4H-SiC (P63mc), Re on Si's site, on the quasi-cubic site of Si, net spin 1 μB at charge +2 and 2 μB at charge +1; HISS (remark: this method missed its lab check); transition level ε(2+/+) measured from the VBM 0.26 eV; transition level ε(2+/+) measured down from the CBM 3.42 eV
monoclinic hafnium dioxide, molybdenum substituting for hafnium (Mo(Hf)), global-minimum configuration found for each charge state; HSE06 (remark: not checked against measurements); transition level ε(+/0) measured from the VBM 2.60 eV; pressure coefficient of the (+1/0) charge transition level with respect to the valence band edge 10 meV/GPa; pressure coefficient of the depth of the (+1/0) charge transition level below the conduction band edge -10 meV/GPa
β-silicon nitride, interstitial tantalum (Ta(i)); HSE06 (remark: a lower state may be missing; spin-orbit coupling matters here, and is left out; less sure for a partly filled d or f shell; the host's gap may be too narrow; this method missed its lab check); transition level ε(0/-) measured from the VBM 5.20 eV; transition level ε(0/-) measured down from the CBM 0.57 eV
diamond cubic Si (Fd-3m), B on Si's site next to Ga on Si's site, in its lowest form at each charge; HSE06 (remark: the spin is unsure); transition level ε(0/-) measured from the VBM 0.22 eV; pressure coefficient of the (0/-1) charge transition level with respect to the valence band edge -39 meV/GPa; pressure coefficient of the depth of the (0/-1) charge transition level below the conduction band edge 21 meV/GPa